At the r2SCAN+rVV10 level, selenium ad-atom on a free-standing GaSe sheet one layer thick (remark: the same atoms are lower as another defect; such values missed their lab check) shows a (1+/0) defect level above the top of the valence band of -0.02 eV, a (1+/0) defect level below the bottom of the conduction band of 2.61 eV, an ε(+1/0) vs. vacuum of -6.10 eV, a (0/1-) defect level above the top of the valence band of 2.60 eV, a (0/1-) defect level below the bottom of the conduction band of -0.01 eV and an ε(0/-1) vs. vacuum of -3.48 eV. At the HISS level, the Nb–vacancy complex (NbHf–VO) in monoclinic hafnium(IV) oxide (on O bonded to 3 Hf at 2.08 Å on average, magnetization 0 μB per cell at charge +3 and 1 μB per cell at charge +2) (remark: the pair isn't bound at some charges; such values missed their lab check) shows a photoluminescence linewidth at 0 K for recombination of a conduction-band electron with the defect in charge state +3 of 0.57 eV. At the r2SCAN+rVV10 level, a Si dangling bond (backed by two Si and one Ge) near the interface of HfO2/SiO2 on Si0.5Ge0.5(001) strained to Si (0.6 Å into the Si0.5Ge0.5 from interface 4, the lower (001) face of Si0.5Ge0.5 against SiO2, total charge 0, reaction: Si• + H2 → Si-H + H) (remark: one path at one site in one model; the released atom ends up bonded, not free; the products have a lower arrangement; the same calculation in HSE06 missed its lab check) shows a final-state energy, EFS, with the bare neutral dangling bond and H2 in the gas phase as the energy zero of 0.41 eV. According to B2GP-PLYP-D3(BJ)//ωB97X-D3(BJ), the gas-phase ion-pair formation e⁻ + HfCpCl → HfCp⁺ + Cl⁻ + e⁻ (remark: not checked against measurements; a ground state's spin is unsure) has a 0 K thermochemical threshold energy of 7.95 eV. According to PBEsol, LiCaSi2 [Pnma] (r2SCAN structure, axes b < a < c) has a G/A (ballistic) across (001) of 0.205 ×10¹⁵ S/m², a G/A (ballistic) across (100) of 0.229 ×10¹⁵ S/m², a G/A (ballistic) across (010) of 0.366 ×10¹⁵ S/m², a G/A (ballistic) across (110) of 0.360 ×10¹⁵ S/m², a G/A (ballistic) across (101) of 0.220 ×10¹⁵ S/m² and a G/A (ballistic) across (011) of 0.355 ×10¹⁵ S/m². At the rev-vdW-DF2 level, P in place of one Mo atom 2.4 Å below the Si-terminated hexagonal MoSi2(10-11) surface (P relaxes off the site) (remark: this method missed its lab check on pure metals; metastable, as a structure with a displaced host atom lies lower) shows a substitutional incorporation energy (P source: gaseous PH3 minus 3/2 H2, Mo sink: crystalline Mo) of 2.55 eV and an impurity segregation energy, E(this site) − E(same site type 4.6 Å deep) of -1.30 eV. At the RPBE//rev-vdW-DF2 level, deposition of solid Ru from gaseous Ru(CO)5 and O3 by Ru(CO)5 + 5 O3 → Ru + 5 CO2 + 5 O2, with all other species gaseous (remark: this method missed its lab check, putting depositions too far uphill) shows a ΔE_elec of reaction of -19.53 eV, a ΔG at 200 °C with each gas at 1 bar of -21.64 eV, a ΔG at 300 °C with each gas at 1 bar of -22.11 eV and a ΔG at 400 °C with each gas at 1 bar of -22.56 eV. At the DD-RSH-CAM level, interstitial O (O_i) in rhombohedral diantimony tritelluride (remark: a lower state may be missing; a further charge may be stable; a charge may not be stable; this method missed its lab check) shows an upper limit of the stable charge-state range of 0.00 e and a q_min (lowest stable charge state) of -2 e. At the r2SCAN+rVV10 level, MoO2Cl2 on Ge(100)-(2×1) with each dimer atom capped by a single H (not dissociated, surface concentration 0.78E14 cm-2) (remark: not checked against measurements; at best metastable, as a reacted form is lower in r2SCAN+rVV10) shows an adsorption energy, defined as E(adsorbate/surface) − E(surface) − E(free adsorbate) of -0.48 eV. According to transition-state theory on optB88-vdW//r2SCAN+rVV10 (no better than guessing on published processes), the initial uptake of (cyclopentadienyl)tris(dimethylamido)hafnium with no inhibitor on Cu2O(100) model of Cu native oxide with 5.6 bridging OH nm⁻² compared with amorphous SiO2 with 4.1 OH nm⁻² (precursor pressure at the surface 10 Pa) (remark: r2SCAN+rVV10 missed its lab check on sticking probabilities; first steps on ideal surfaces, not a film's selectivity; one patch of a glass that a learned potential made; the slab has a lower form; this approach missed its lab check on selectivity) has an orders of magnitude in uptake-rate ratio, oxidized Cu over SiO2, at 150 °C of 0.0, an orders of magnitude in uptake-rate ratio, oxidized Cu over SiO2, at 250 °C of 0.0 and an orders of magnitude in uptake-rate ratio, oxidized Cu over SiO2, at 350 °C of -0.4. At the harmonic transition-state theory on optB88-vdW//rev-vdW-DF2 level, the reaction cyclo[CH2CH2CH2CH2CH2]* → cyclo[CH2CH2CH2CH2CH]* + H* on Al-terminated RuAl(100) (remark: the same calculation in rev-vdW-DF2 missed its lab check on barriers) shows a log10 k_fwd (s⁻¹) at 200 °C of -0.9, a log10 k_fwd (s⁻¹) at 300 °C of 1.3, a log10 k_fwd (s⁻¹) at 400 °C of 2.8, a log10 kb (s⁻¹ per site, unit coverages) at 300 °C of 0.8 and a log10 of the probability of reaction per surface impingement from the gas at 300 °C of -10.3. At the r2SCAN ΔSCF level, the metal atom (of those within 4 Å) whose 1s level changes most at interstitial H (charge +1) in amorphous 5:1:6 indium-gallium-zinc oxide (remark: not checked against measurements; a learned potential made the glass; some sites include a lasting rearrangement of the glass) shows an In 3d ΔBE spread (1σ over the 8 selected sites that are In) of 0.32 eV and a Zn 2p ΔBE spread (1σ over the 8 selected sites that are Zn) of 0.34 eV. At the r2SCAN level, O interstitial in a TaC(001)/monoclinic HfO2(001)/TaC(001) stack (distance to the outermost electrode plane 2.6 Å, interface 1, sheet density 7.5×10¹³ cm⁻²) (remark: one site in one model; the defect moves or rebonds away from this site; includes a wider rearrangement of the stack; only its sign was checked against measurements) shows a shift of the metal/oxide barrier for electrons (positive toward higher effective work function) of 0.32 eV. According to PBEsol, a kink in the [1-11]-directed step bounding the (110) terrace of cubic molybdenum [Im-3m] (non-reconstructed (11 7 -2) vicinal model, 7.2 Å between kinks, 8.6 Å terraces) has a kink relaxation energy (unrelaxed minus relaxed) of 97 meV and a number of missing neighbors within 3.25 Å per kink, in excess of those of the straight step of 0.67. According to LAK on r2SCAN geometries, a Zn atom (bonded to 4 O; 3.86 Å from the defect) at an O vacancy (charge 0; the missing O was bonded to 2 In and 1 Zn; nearest metals Zn at 1.6 Å, In at 1.9 Å, In at 2.3 Å, Zn at 2.7 Å and Zn at 3.1 Å) in amorphous indium-zinc oxide (1:3 In:Zn) (remark: such values missed their lab check; a learned potential made the glass; it may ionize in a larger cell) has a ⁶⁷Zn NQCC (C_Q) of -20.9 MHz. According to DD-PBE0 on HSE06 geometries, Al on Si's site next to interstitial O in diamond cubic Si [Fd-3m] (charge 0, spin 1/2, about Cs symmetry, nucleus: Si with 3 Si at 2.31 to 2.34 Å and 1 Al at 2.55 Å, with the most spin) (remark: this charge is never the stable one; probably depends on the cell's size; sensitive to the k-mesh; the isotropic part lacks core polarization) has a ²⁹Si isotropic hyperfine coupling constant of -28.2 MHz and a ²⁹Si anisotropic hyperfine parameter b (with A∥ = a + 2b) of -28.3 MHz. According to r2SCAN+rVV10, HfO2 with the monoclinic P21/c structure and 6.25% cationic substitution by Ti (in-plane cell vectors of the polar phase's (001) plane scaled by +3% biaxial strain, own orientation of lowest energy, one special quasi-random Hf30Ti2O64 cell) has a CN_eff(Ti) of 5.4, a mean bond length at Ti sites of 1.996 angstrom, a CN_eff(Hf) of 6.6, a mean bond length at Hf sites of 2.128 angstrom, a CN_eff(O) of 3.4 and a mean bond length at O sites of 2.122 angstrom. At the PBE0-D3(BJ) level, the gas-phase reaction BiBr3 → BiBr2 + Br (remark: not checked against measurements) shows a BDE_298 of 248.0 kJ mol⁻¹ and a ΔS_rxn at 298 K and 1 bar of 138 J/(mol K). According to r2SCAN+rVV10 on r2SCAN geometries, rhodium interstitial in hydrogenated silicon nitride glass (SiN:H), 20 at.% hydrogen (midgap Fermi level) (remark: not checked against measurements; the glass is a bond-switching model; no lower charge was tried) has a lowest-energy charge state of -1 e. At the ωB97M-V//ωB97X-D3(BJ) level, gaseous ZnCl(OMe) (name: chloro(methoxo)zinc) shows an O 2p component of the MO emptied upon vertical ionization of 76 %, a H 1s component of the MO emptied upon vertical ionization of 13 %, a C 2p component of the MO emptied upon vertical ionization of 4 % and an RMS radius of the orbital vacated by vertical ionization of 1.4 angstrom. According to ωB97M(2)//PBE0-D3(BJ), the gas-phase reaction SiI → Si + I has a BDE_298 of 294.2 kJ mol⁻¹. At the rev-vdW-DF2//r2SCAN+rVV10 level, an inhibitor layer of HCOOH (bound by HCOOH → CHO2* + ½ H2) on bare TiN(100) surface (1.78 nm² surface unit cell) (remark: r2SCAN+rVV10 missed its lab check on layers' densities and losses; its electronic state is in doubt) shows a reaction energy per molecule for raising the grafting density from 0 to 0.6 nm⁻² of -2.24 eV, a reaction energy per molecule for raising the grafting density from 0.6 to 1.1 nm⁻² of -2.23 eV, a reaction energy per molecule for raising the grafting density from 1.1 to 1.7 nm⁻² of -2.23 eV, a reaction energy per molecule for raising the grafting density from 1.7 to 2.2 nm⁻² of -2.20 eV, a reaction energy per molecule for raising the grafting density from 2.2 to 3.4 nm⁻² of -2.20 eV and a reaction energy per molecule for raising the grafting density from 3.4 to 3.9 nm⁻² of -2.17 eV. At the ωB97X-D3(BJ) level, gaseous Al(CH2tBu)Cl2⁺ (doublet, cation of: dichloro(neopentyl)aluminium) shows an Al–C distance (center to ligand) of 2.142 angstrom, an Al–Cl distance (center to ligand) of 2.045 angstrom, a smallest angle between Al–C and Al–Cl bonds at the same Al atom of 109 degrees, a largest carbon–aluminum–chlorine bond angle of 112 degrees and a Cl-Al-Cl bond angle of 132 degrees. At the PBEsol ΔSCF on r2SCAN+rVV10 geometries level, a surface O atom (bonded to Ga, and to Mo of the adsorbate; 0.4 Å above the adsorbate-free surface's top heavy atom) beside the adsorbed product of the step MoO2Cl2 → MoO2Cl* + Cl* on bare (010) β-Ga2O3 (surface concentration Γ = 0.73 nm⁻²) (remark: its lab check passed, but had no case like this; the surface is metastable, as it has a lower form; the product may have lower forms) shows an O 1s core-electron binding energy (CEBE) from the adsorbate-free substrate's vacuum level on a scale anchored to one measured line of 537.07 eV and a ΔBE(O 1s) vs. the substrate peak of 0.64 eV. According to HSE06, tetragonal IrLaP [I41md] (structure optimized with r2SCAN) has a G/A (ballistic) across (001) of 0.282 ×10¹⁵ S/m², a G/A (ballistic) across (100) of 0.363 ×10¹⁵ S/m², a G/A (ballistic) across (110) of 0.428 ×10¹⁵ S/m², a G/A (ballistic) across (101) of 0.375 ×10¹⁵ S/m² and a G/A (ballistic) across (111) of 0.431 ×10¹⁵ S/m². According to ωB97X-D3(BJ), the gas-phase oxidative addition Ir(C2H4)Cp + Si2H6 → Ir(C2H4)(SiH3)2Cp has a length of the broken Si–Si bond at the product geometry of 2.96 angstrom, a product Mayer bond order (MBO) for the broken Si–Si bond of 0.17, a Ir-Si distance (shorter new bond in the product) of 2.33 Å, a Ir-Si Mayer bond order (shorter new bond in the product) of 0.90, a Ir-Si distance (longer new bond in the product) of 2.34 Å and a Ir-Si Mayer bond order (longer new bond in the product) of 0.87. At the PBE0-D3(BJ) on r2SCAN+rVV10 geometries level, the reaction Si-O + HF → Si-F + H-O of one molecule with one Si-O bond in amorphous-phase Zn2SiO4 (local environment of one typical 1.65 Å bond: 4 O around the attacked Si, 1 Si and 2 Zn around the leaving O, whose remaining bonds make 117° and 134° with that bond) (remark: not checked against measurements; a learned potential made the glass; the search is unsure in glasses with a metal) shows an energy of the molecular precursor state relative to the gas-phase molecule plus the empty glass of -0.01 eV. According to BEEF-vdW on rescaled rev-vdW-DF2 geometries, Ni-terminated δ-Ni2Si(100) with Sn substituted for one first-layer Ni atom (c > a > b cell setting) (remark: the same calculation in rev-vdW-DF2 missed its lab check on pure metals; the clean slab may be magnetic) has a substitution energy (Sn taken from solid α-Sn, Ni returned to ferromagnetic solid Ni) of -0.54 eV. At the HSE06 level, a N self-interstitial (N_i) in gallium mononitride (charge +1, spin 1, about Cs symmetry, nucleus: Ga with 4 N at 1.92 to 1.95 Å, 4.58 Å from the atom with the most spin, mean of 2 alike) (remark: the isotropic part lacks core polarization) shows a smallest-magnitude principal value of the ⁶⁹Ga hyperfine tensor of 5.31 MHz, an intermediate-magnitude principal value of the ⁶⁹Ga hyperfine tensor of 5.51 MHz and a gallium-69 hyperfine parameter along the principal axis of strongest coupling of 7.99 MHz. According to HISS + transition-state theory with r2SCAN prefactors, an O vacancy in amorphous In-Ga-Zn oxide (In:Ga:Zn = 3:2:1) (mean over samples) (remark: a learned potential made the glass; not checked against measurements) has a log₁₀(D / cm² s⁻¹) at 100 °C for EF = E_CBM, including trapping at q = 0 of -24.8, a log₁₀(D / cm² s⁻¹) at 200 °C for EF = E_CBM, including trapping at q = 0 of -19.7, a log₁₀(D / cm² s⁻¹) at 300 °C for EF = E_CBM, including trapping at q = 0 of -16.3 and a log₁₀(D / cm² s⁻¹) at 400 °C for EF = E_CBM, including trapping at q = 0 of -14.0. According to CCSD(T)//ωB97X-D3(BJ), the gas-phase dissociative electron attachment e⁻ + SiH3CH2SiH2Me → SiH3CH2SiHCH3 + H⁻ (parent molecule: 1,3-disilabutane) (remark: not checked against measurements) has a 0 K thermochemical threshold energy of 3.22 eV. According to r2SCAN-D4//ωB97X-D3(BJ), the gas-phase ion-pair formation e⁻ + SeMe(NCO) → SeMe⁺ + NCO⁻ + e⁻ (remark: not checked against measurements) has a 0 K thermochemical threshold energy of 7.98 eV.